First-principles data

Calculations on the neutral Pt vacancy (VPt) in half-Heusler MnPtSb (calculated in a cell of 24 atoms) with PBEsol yield a DOS within ~0.4 eV of E$_F$ of 0.344 states/eV per atom, a spin polarisation of the electronic states near the Fermi level of 49.08 %, a M$_{tot}$ per cell of 32.58 Bohr magnetons and a maximum local spin moment of 4.008 Bohr magnetons.
Calculations on a neutral C interstitial in Ba3Mo2O7 in I4/mmm (24-atom cell) with PBEsol yield a DOS within ~0.4 eV of E$_F$ of 0.455 states/eV per atom.
Calculations on BiTaS$_4$ in No. 187 with PBE+D3(BJ) yield a DOS within ~0.4 eV of E$_F$ of 0.639 states/eV per atom.
With rev-vdW-DF2, we obtain for Nb at the Zr position (NbZr) in ZrMo$_2$ in No. 141 (-0.8% biaxial strain in the (001) plane, 1/8 doping) a DOS within ~0.4 eV of E$_F$ of 0.645 states/eV per atom.
With r2SCAN, we obtain for the neutral Mo vacancy (VMo) (site 1 of 2) in ordered W$_{0.4}$Mo$_{0.6}$ in No. 12 (calculated in a cell of 25 atoms) a DOS within ~0.4 eV of E$_F$ of 0.532 states/eV per atom.
Calculations on Ag$_2$VAlO$_4$ in No. 164 with PBE yield a DOS within ~0.4 eV of E$_F$ of 0.300 states/eV per atom, a spin polarisation of the electronic states near the Fermi level of 70.59 % and a maximum local spin moment of 1.637 Bohr magnetons.
Calculations on In substituting for Cu (5-fold site) in YBa2Cu3O7 in Pmmm (8.33% In) with r2SCAN yield a DOS within ~0.4 eV of E$_F$ of 0.189 states/eV per atom.
With optB88-vdW, we obtain for a substitutional Sb impurity at the S site (Sb_{S}) (site 1 of 6) in MoPdS6Ti in Cm (sublattice concentration 1/30) a DOS within ~0.4 eV of E$_F$ of 0.300 states/eV per atom.
With optB88-vdW, we obtain for CoTiF$_6$ in No. 225 (remark: not the ground state) a DOS within ~0.4 eV of E$_F$ of 0.490 states/eV per atom, a spin polarisation of the electronic states near the Fermi level of -100 % and a maximum local spin moment of 2.702 Bohr magnetons.
With WC, we obtain for Sr at the Ca position (SrCa) in CaSnPb$_2$ in No. 123 (25% Sr-doped) a DOS within ~0.4 eV of E$_F$ of 0.431 states/eV per atom.
Calculations on a neutral Ta-on-W antisite in TaWS4 in P-6m2 (24-atom cell) with PBE+D3(BJ) (remark: doubtful) yield a DOS within ~0.4 eV of E$_F$ of 0.438 states/eV per atom.
Calculations on Mg2PtSi in P63/mmc with LDA yield a DOS within ~0.4 eV of E$_F$ of 0.232 states/eV per atom.
Calculations on a neutral Sn-on-Ge antisite defect (SnGe) (site 6 of 7) in ordered Sn$_{0.125}$Ge$_{0.875}$ in No. 160 (calculated in a cell of 32 atoms) with r2SCAN yield a DOS within ~0.4 eV of E$_F$ of 0.046 states/eV per atom.
Calculations on BaMg$_4$Si$_3$ in No. 123 with r2SCAN yield a DOS within ~0.4 eV of E$_F$ of 0.128 states/eV per atom.
Calculations on Sb at the P position (SbP) (4-fold site) in a sheet of PTaC$_2$ (1 of 8 replaced) with PBE yield a DOS within ~0.4 eV of E$_F$ of 0.283 states/eV per atom.
With PBE, we obtain for Bi at the Si position (BiSi) in NiSi$_2$ in No. 225 (12.5% Bi-doped) a DOS within ~0.4 eV of E$_F$ of 0.352 states/eV per atom.